First-principles data

Calculations on VSiGe [P3212] with r²SCAN yield a volume of 13.4 Å³ per atom.